formula; symmetry; case; theory; remark; result; measured
monoclinic SnInPd3Ni3; Pm; -; DFT (r2SCAN); doubtful; mixing enthalpy with respect to P-6m2 Ni6InSn and P-6m2 Pd6InSn 48.23 meV atom⁻¹; -
Sc2PTe2; -; atomically thin sheet; SG4; -; near-Fermi-level density of states (DOS, window half-width ≈ 0.4 eV) 0.497 states/eV per atom; -
TaWCr2; Fm-3m; (110) surface, 6.4 Å film; rev-vdW-DF2; -; work function 4.98 eV; -
tetragonal AgAuZrHf; P4mm; (110)-oriented surface, 7.3 Å thin film; r2SCAN+SOC; -; near-Fermi-level density of states (DOS, window half-width ≈ 0.2 eV) 0.772 states/eV per atom; -
tetragonal Al3AgAs2Te2; P-4m2; Cd_Ag, sublattice concentration 1/4; DFT (r2SCAN); -; "lattice parameter along the a axis 4.176 angstrom; c-axis lattice parameter 12.28 angstrom; mean dopant–neighbour distance over the 4 closest atoms 2.817 angstrom; volume change per atom 0.696 %"; -
triclinic Ga5In2P6As; P1; Al_In (next to 2 As and 2 P), sublattice concentration 1/4; HSE12s; -; "calculated max. energy gap near EF 2.144 eV; calculated E_LUMO − E_HOMO 2.144 eV"; -
orthorhombic In2PAs; Pmn2_1; Zn_In (next to 4 As), sublattice concentration 1/16; SG4; doubtful; substitution energy E_sub 0.46 eV; -
orthorhombic PdHfSi2; Pmc2_1; -; DFT (r2SCAN); -; near-Fermi-level density of states (DOS, window half-width ≈ 0.2 eV) 0.463 states/eV per atom; -
orthorhombic AlFe; Imma; (001)-oriented surface, 16.3 Å thin film; DFT (PBEsol); doubtful: the cells may differ in a second way, such as a distortion that only some of them made, so their differences needn't come from the stated change; near-Fermi-level density of states (DOS, window half-width ≈ 0.2 eV) 0.897 states/eV per atom; -
GaAuNi2; -; (100)-cut slab, around 9 Å in thickness, indices relative to the ordered structure's axes; DFT (PBEsol); -; "lattice parameter along the a axis 2.795 angstrom; b-axis lattice constant 6.137 angstrom; average nearest-neighbour interatomic distance 2.442 angstrom; thickness between the outermost atoms 8.017 angstrom"; -
rhombohedral Al8ZnNi6; R-3; -; DFT (PBEsol); doubtful; near-Fermi-level density of states (DOS, window half-width ≈ 0.4 eV) 0.340 states/eV per atom; -
cubic BiAgCs2Br6; -; Sb_Bi, sublattice concentration 1/4; DFT (r2SCAN); -; "calculated max. energy gap near EF 1.327 eV; calculated E_LUMO − E_HOMO 1.327 eV"; undoped BiAgCs2Br6 (double perovskite, Fm-3m): band gap 2.19 eV
orthorhombic Sr3RaS4; Cmmm; Sr_i^0, vs. pure elements, 32 atoms/cell; DFT (r2SCAN); -; E_f 4.18 eV; -
triclinic GaAlInNAs2; P1; -; DFT (r2SCAN); doubtful: it includes the strain energy of another functional's geometry; mixing enthalpy with respect to Cm InAl2NAs2 and Cm InGa2NAs2 13.41 meV atom⁻¹; -
trigonal BaSi2; -; (11-20)-oriented surface, 10.1 Å thin film; DFT (r2SCAN); -; work function 2.98 eV; -
tetragonal PdMoHf4; P4/mmm; Ta_Hf (next to 9 Hf, 1 Mo and 4 Pd), sublattice concentration 1/16; r2SCAN+SOC; -; near-Fermi-level density of states (DOS, window half-width ≈ 0.4 eV) 1.085 states/eV per atom; -
PdCuZn2; P4/mmm; In substituting for Pd, 1 in 8; hybrid DFT (HSE06); doubtful; substitution energy E_sub 1.99 eV; -
trigonal Zn5MgSe4Te2; P31m; (10-10)-oriented surface, 6.2 Å thin film; hybrid DFT (HSE06); -; surface energy σ 0.28 J/m²; -
tetragonal PtZr4Si; P4/mcc; Pt_Zr^0, vs. pure elements, 24 atoms/cell; r2SCAN+rVV10+SOC; -; E_f -0.20 eV; -
Co2Ni3; C2/m; -; hybrid DFT (HSE06); doubtful: the cell isn't fully relaxed; calculated band gap 0.00 eV; -
orthorhombic FeGeOS; P2_12_12_1; (010)-oriented surface, 3.6 Å thin film; DFT (PBEsol); -; net magnetization 0.00 μB/atom; -
tetragonal AlAg8; I4/mmm; (100)-oriented surface, 8.5 Å thin film; hybrid DFT (HSE06); -; work function 4.15 eV; -
cubic Cs2SiF6; Fm-3m; B_Si, sublattice concentration 1/4; DFT (PBEsol); -; substitution energy E_sub 7.66 eV; -
Ca5Pd4Ag; P4/mmm; (110) surface, 5.0 Å film; r2SCAN+SOC; -; calculated band gap 0.00 eV; -